Simulation summary

At the LAK on r²SCAN geometries level, an O atom (bonded to 2 In, 1 Ga and 1 Zn; to 2 In and 1 Ga without the defect; 3.28 Å from the defect) at an O vacancy holding two H (charge +2; as one H on metal and a hydroxyl; the missing O was bonded to 3 Zn; nearest metals Zn at 1.8 Å, Zn at 2.2 Å, Zn at 2.5 Å, Zn at 3.2 Å and In at 3.7 Å) in a-InGaZnO$_4$ obtained at a quenching rate of 270 K ps⁻¹ (remark: such values missed their lab check; a learned potential made the glass) shows a quadrupole coupling C_Q of ¹⁷O of 2.86 MHz.